When barium yttrium copper selenide (BaYCuSe₃) in Cmcm (-3% biaxial strain in the (001) plane) is calculated with PET-MAD-S 1.6 (machine-learned potential), the total energy per atom referenced to zero strain is 16.68 meV/atom and the mean in-plane stress (negative in compression) is -3.608 GPa.
We ran optB88-vdW on trirutile MgBi₂O₆ (+2% uniaxial strain along [001]) and found that its total energy per atom referenced to zero strain is 3.175 meV/atom and its longitudinal stress in uniaxial tension (+) or compression (−) is 3.704 GPa.
When HfCo2Ga in Fm-3m (-3% uniaxial strain along [111], other dimensions held) is calculated with MACE-MPA-0 (machine-learned potential), the total energy per atom referenced to zero strain is 14.86 meV/atom and the longitudinal stress in uniaxial tension (+) or compression (−) is -12.43 GPa.
When BiO2 in C2/c (+1% uniaxial strain along [001]) is calculated with PET-MAD-S 1.6 (machine-learned potential), the total energy per atom referenced to zero strain is 0.481 meV/atom and the longitudinal stress in uniaxial tension (+) or compression (−) is 1.046 GPa.